Calculated properties

Y6Ag5Sb (Immm) by r2SCAN → per-atom electron population of the occupied Y(4d) states 2.1, DOS-weighted average of E − EF over occupied Y 4d states -2.07 eV, per-atom electron population of the occupied Ag(4d) states 9.7, DOS-weighted average of E − EF over occupied Ag 4d states -5.22 eV, per-atom electron population of the occupied Sb(5s) states 1.5, DOS-weighted average of E − EF over occupied Sb 5s states -10.20 eV
Sc₃Pd₄In (R-3m) by r2SCAN → per-atom electron population of the occupied In(5p) states 2.5, DOS-weighted average of E − EF over occupied In 5p states -2.81 eV
Y4RhSn8 (Pmm2) by r2SCAN → per-atom electron population of the occupied Y(4d) states 2.2, DOS-weighted average of E − EF over occupied Y 4d states -2.11 eV, per-atom electron population of the occupied Rh(4d) states 8.5, DOS-weighted average of E − EF over occupied Rh 4d states -2.67 eV, per-atom electron population of the occupied Sn(5s) states 1.4, DOS-weighted average of E − EF over occupied Sn 5s states -7.37 eV
RuRhIn2 (Fm-3m) by r2SCAN → per-atom electron population of the occupied Ru(4d) states 7.6, DOS-weighted average of E − EF over occupied Ru 4d states -1.67 eV, per-atom electron population of the occupied Rh(4d) states 8.5, DOS-weighted average of E − EF over occupied Rh 4d states -2.26 eV, per-atom electron population of the occupied In(5s) states 0.9, DOS-weighted average of E − EF over occupied In 5s states -6.60 eV
Ba₄Sn₉Bi₃ (P6₃/mmc) by r2SCAN → per-atom electron population of the occupied Bi(6s) states 1.9, DOS-weighted average of E − EF over occupied Bi 6s states -10.78 eV, per-atom electron population of the occupied Bi(6p) states 3.5, DOS-weighted average of E − EF over occupied Bi 6p states -2.36 eV
Ni₂Rh₂GeSi (Pmc2₁) by r2SCAN → per-atom electron population of the occupied Ni(3d) states 8.9, DOS-weighted average of E − EF over occupied Ni 3d states -2.01 eV, per-atom electron population of the occupied Rh(4d) states 8.4, DOS-weighted average of E − EF over occupied Rh 4d states -2.71 eV, per-atom electron population of the occupied Ge(4s) states 1.4, DOS-weighted average of E − EF over occupied Ge 4s states -9.92 eV
Y₃Au₂Ga (P4/mmm) by r2SCAN → per-atom electron population of the occupied Y(4d) states 2.1, DOS-weighted average of E − EF over occupied Y 4d states -2.54 eV, per-atom electron population of the occupied Au(5d) states 9.6, DOS-weighted average of E − EF over occupied Au 5d states -5.07 eV, per-atom electron population of the occupied Ga(4s) states 1.2, DOS-weighted average of E − EF over occupied Ga 4s states -6.39 eV
Sr2Pd4P3 (I-4m2) by r2SCAN → per-atom electron population of the occupied Pd(4d) states 9.3, DOS-weighted average of E − EF over occupied Pd 4d states -3.13 eV, per-atom electron population of the occupied P(3p) states 4.0, DOS-weighted average of E − EF over occupied P 3p states -3.54 eV
Er₂ZnS₄ (Pnma) by r2SCAN → per-atom electron population of the occupied Er(5d) states 1.7, per-atom electron population of the occupied Zn(3d) states 10, occupied Zn 3d band centre relative to the VBM -5.96 eV, per-atom electron population of the occupied S(3p) states 4.9, occupied S 3p band centre relative to the VBM -1.89 eV
Ba₄Y₃F₁₇ (P1) by r2SCAN → per-atom electron population of the occupied Ba(5p) states 5.9, occupied Ba 5p band centre relative to the VBM -8.69 eV, per-atom electron population of the occupied Y(4d) states 0.9, occupied Y 4d band centre relative to the VBM -2.66 eV, per-atom electron population of the occupied F(2p) states 5.7, occupied F 2p band centre relative to the VBM -1.73 eV
KGeF₃ (P2₁/m) by r²SCAN+rVV10 → per-atom electron population of the occupied F(2p) states 5.6, occupied F 2p band centre relative to the VBM -4.01 eV
C₉H₈BrIOSe (P2₁) by r²SCAN+rVV10 → per-atom electron population of the occupied C(2p) states 2.7, occupied C 2p band centre relative to the VBM -5.45 eV, per-atom electron population of the occupied H(1s) states 0.6, occupied H 1s band centre relative to the VBM -6.57 eV, per-atom electron population of the occupied O(2p) states 4.6, occupied O 2p band centre relative to the VBM -5.21 eV
RbKGa3 (I4/mmm) by r2SCAN → per-atom electron population of the occupied Rb(4p) states 6.0, occupied Rb 4p band centre relative to the VBM -12.91 eV, per-atom electron population of the occupied K(3p) states 6.0, occupied K 3p band centre relative to the VBM -15.78 eV, per-atom electron population of the occupied Ga(4s) states 1.1, occupied Ga 4s band centre relative to the VBM -5.84 eV
Cs₃FeO₃ (P2₁/c) by r²SCAN+U → per-atom electron population of the occupied Cs(5p) states 5.9, occupied Cs 5p band centre relative to the VBM -8.49 eV, per-atom electron population of the occupied Fe(3d) states 5.8, occupied Fe 3d band centre relative to the VBM -4.80 eV, per-atom electron population of the occupied O(2p) states 5.3, occupied O 2p band centre relative to the VBM -1.64 eV
MgRhCuIn (F-43m) by r2SCAN → per-atom electron population of the occupied Rh(4d) states 8.7, DOS-weighted average of E − EF over occupied Rh 4d states -2.24 eV, per-atom electron population of the occupied Cu(3d) states 9.8, DOS-weighted average of E − EF over occupied Cu 3d states -3.30 eV, per-atom electron population of the occupied In(5s) states 1.3, DOS-weighted average of E − EF over occupied In 5s states -6.63 eV
MnHfBr6 (P-31c) by r²SCAN+U+rVV10 → per-atom electron population of the occupied Mn(3d) states 5.2, occupied Mn 3d band centre relative to the VBM -3.05 eV, per-atom electron population of the occupied Hf(5d) states 2.5, per-atom electron population of the occupied Br(4p) states 5.4, occupied Br 4p band centre relative to the VBM -1.95 eV
Ga₄BiAs₃ (P-43m) by r²SCAN+rVV10 → per-atom electron population of the occupied Ga(4s) states 1.1, DOS-weighted average of E − EF over occupied Ga 4s states -7.04 eV, per-atom electron population of the occupied Ga(4p) states 1.9, per-atom electron population of the occupied Bi(6s) states 1.5, DOS-weighted average of E − EF over occupied Bi 6s states -11.03 eV, per-atom electron population of the occupied Bi(6p) states 3.3
KSrPS₄ (Pnma) by r²SCAN+rVV10 → per-atom electron population of the occupied K(3p) states 6.0, occupied K 3p band centre relative to the VBM -13.04 eV, per-atom electron population of the occupied P(3p) states 2.8, per-atom electron population of the occupied S(3p) states 4.9, occupied S 3p band centre relative to the VBM -1.96 eV
Sr₂Mg₁₂Ag₅ (R-3m) by r2SCAN → per-atom electron population of the occupied Ag(4d) states 9.9, DOS-weighted average of E − EF over occupied Ag 4d states -5.16 eV
MnNb(PO4)2 (P21/m) by r²SCAN+U → per-atom electron population of the occupied O(2p) states 5.0, occupied O 2p band centre relative to the VBM -5.89 eV
La₂RhZn (P2₁/m) by r2SCAN → per-atom electron population of the occupied Zn(3d) states 9.9, DOS-weighted average of E − EF over occupied Zn 3d states -7.28 eV
Rb₄Mn₃Cl₁₀ (I4/mmm) by r²SCAN+U+rVV10 → per-atom electron population of the occupied Rb(4p) states 6.0, occupied Rb 4p band centre relative to the VBM -9.09 eV, per-atom electron population of the occupied Mn(3d) states 5.2, occupied Mn 3d band centre relative to the VBM -2.49 eV, per-atom electron population of the occupied Cl(3p) states 5.7, occupied Cl 3p band centre relative to the VBM -1.86 eV
LaIn₂GaBr₆ (R3) by r²SCAN+rVV10 → per-atom electron population of the occupied Ga(4s) states 1.9, occupied Ga 4s band centre relative to the VBM -3.09 eV, per-atom electron population of the occupied Ga(4p) states 0.9, per-atom electron population of the occupied Br(4p) states 5.4, occupied Br 4p band centre relative to the VBM -2.32 eV
Sc₃SbO₇ (Cmcm) by r2SCAN → per-atom electron population of the occupied O(2p) states 5.0, occupied O 2p band centre relative to the VBM -2.48 eV
Cs₂RbMn₃Cl₉ (R-3m) by r²SCAN+U+rVV10 → per-atom electron population of the occupied Cs(5p) states 6.0, occupied Cs 5p band centre relative to the VBM -6.60 eV, per-atom electron population of the occupied Rb(4p) states 6.0, occupied Rb 4p band centre relative to the VBM -9.54 eV, per-atom electron population of the occupied Mn(3d) states 5.2, occupied Mn 3d band centre relative to the VBM -2.72 eV
Ca2LaTi2O7 (I4/mmm) by r²SCAN+U → per-atom electron population of the occupied O(2p) states 5.0, DOS-weighted average of E − EF over occupied O 2p states -5.66 eV
Rb₂CaPaTe₄ (P2/m) by r²SCAN+rVV10 → per-atom electron population of the occupied Rb(4p) states 6.0, occupied Rb 4p band centre relative to the VBM -11.72 eV, per-atom electron population of the occupied Pa(6d) states 2.5, per-atom electron population of the occupied Pa(5f) states 1.8, occupied Pa 5f band centre relative to the VBM -0.69 eV, per-atom electron population of the occupied Te(5s) states 1.7
Ti₄InAlC₂ (P-6m2) by r2SCAN → per-atom electron population of the occupied Ti(3d) states 2.8, DOS-weighted average of E − EF over occupied Ti 3d states -2.21 eV, per-atom electron population of the occupied In(5s) states 1.2, DOS-weighted average of E − EF over occupied In 5s states -5.51 eV, per-atom electron population of the occupied In(5p) states 2.4, DOS-weighted average of E − EF over occupied In 5p states -2.93 eV
Rb2AgNbTe4 (Fddd) by r²SCAN+rVV10 → per-atom electron population of the occupied Te(5s) states 1.8, occupied Te 5s band centre relative to the VBM -10.37 eV, per-atom electron population of the occupied Te(5p) states 4.6, occupied Te 5p band centre relative to the VBM -1.80 eV
Zr₂NiOsBi₂ (I-42d) by r2SCAN → per-atom electron population of the occupied Zr(4d) states 3.1, occupied Zr 4d band centre relative to the VBM -2.02 eV, per-atom electron population of the occupied Ni(3d) states 8.9, occupied Ni 3d band centre relative to the VBM -2.04 eV, per-atom electron population of the occupied Os(5d) states 7.3, occupied Os 5d band centre relative to the VBM -1.98 eV
K₂Ce₂PuSe₆ (C2/m) by r²SCAN+rVV10 → per-atom electron population of the occupied Pu(5f) states 5.2, DOS-weighted average of E − EF over occupied Pu 5f states -1.23 eV, per-atom electron population of the occupied Se(4p) states 4.6, DOS-weighted average of E − EF over occupied Se 4p states -2.21 eV
Ba₉In₃N₂ (P6₃/mmc) by r2SCAN → per-atom electron population of the occupied N(2p) states 4.7, DOS-weighted average of E − EF over occupied N 2p states -2.13 eV